Calculated properties

compound, symmetry, system, method, result
KO8S2V, #148, -, r²SCAN+D3(BJ), maximum site-projected spin moment 1.672 Bohr magnetons
IrRh, Pmmn, "(010) surface, 11.4 Å film", HSE06 hybrid DFT, work function 5.48 eV
silver copper fluoride (Ag2Cu3F8), #12, "(110)-oriented surface, 10.2 Å thin film", r2SCAN meta-GGA, net spin moment 0.23 μ_B/atom
TaRu3 intermetallic, #166, -, HSE06 hybrid DFT, calculated E_g 0.00 eV